HO2 on the hydroxylated (0001) face of alpha-phase Al2O3 bearing 15.3 bridging OH nm⁻², molecular adsorption, coverage 0.73 nm⁻² / rev-vdW-DF2//r2SCAN+rVV10 (remark: not checked against measurements) / adsorbate binding energy E_b (more negative = stronger binding) -0.97 eV
tetrahydrofuran adsorbed on α-cristobalite SiO2(101) with 4.9 single silanols per nm², molecular adsorption, coverage 0.61 nm⁻² / rev-vdW-DF2//r2SCAN+rVV10 (remark: the same calculation in r2SCAN+rVV10 missed its lab check) / adsorbate binding energy E_b (more negative = stronger binding) -0.77 eV
CO adsorbed on Si(100)-(2×1), with one H on each dimer atom, coverage 0.85 per nm², intact / r2SCAN+rVV10 (remark: not checked against measurements; at best metastable, as a reacted form is lower in r2SCAN+rVV10) / adsorbate binding energy E_b (more negative = stronger binding) -0.15 eV
RuCp2 adsorbed on aminated monoclinic HfO2(001), with 3.8 bridging NH2 and 3.8 bridging OH per nm², molecular adsorption, coverage 0.95 nm⁻² / r2SCAN+rVV10 (remark: not checked against measurements; the surface is metastable, as it has a lower form) / adsorbate binding energy E_b (more negative = stronger binding) -0.70 eV